Simulation summary

Q: What does optB86b-vdW on r2SCAN geometries give for Hf diffusion via vacancies in divanadium nitride (V2N) (space group P-31m) (occupying the V lattice site, associated with a missing V atom) (remark: the same calculation in r2SCAN missed its lab check)?
A: The activation energy of diffusion at a fixed vacancy concentration is 2.34 eV.